formula  space group  case  method  remark  electron affinity [eV]
YbBr2(001) slab  Pnnm, No. 58  10.6 Å thick film  r2SCAN+D4  4f levels left out  1.92
CaBa2SeO6(110) slab  Fm-3m, No. 225  11.5 Å thick film  DFT-LDA  -  3.37
AgCs2Cl(001) slab  Cmcm, No. 63  9.8 Å thick film  HSE06 hybrid DFT  -  1.61
CrOCl  -  N atom occupying an O lattice site in a sheet, doped with 12.5% nitrogen  LAK  -  6.40
Zr3HfS8  R-3m, No. 166  two-dimensional crystal, 3 monolayers  rVV10  -  5.48
HfCs2Cl4Br2(100) slab  C2/m, No. 12  19.1 Å thick film  r2SCAN+SOC  -  2.27
LuFrSe2  -  thin film exposing the (11-20) face, thickness t ≈ 8 Å (ordered-cell indices), Rb substitution at the outermost Fr sites  r2SCAN meta-GGA  -  2.05
AgInGeO4  I-4  (100) surface, 5.4 Å film  DFT-LDA  -  5.95
Cd2RaP2(11-20) slab  P-3m1, No. 164  11.0 Å thick film  r2SCAN meta-GGA  -  3.03
Zn2MgSrSi2(11-20) slab  P-3m1, No. 164  4.2 Å thick film  WC  -  3.82
VRb2F2Br4(101) slab  I4/mmm, No. 139  11.6 Å thick film  DFT (PBEsol)  -  5.19
Cs2PoI6(111) slab  Fm-3m, No. 225  6.8 Å thick film  GAM  -  3.95